Computed values

We ran PBEsol+D3(BJ) on 4H-zinc monosulfide (at 7.5 GPa) and found that its calculated energy band gap is 2.39 eV. Measurements on ZnS (4H, P63mc) at ambient pressure find a band gap of 3.85 eV.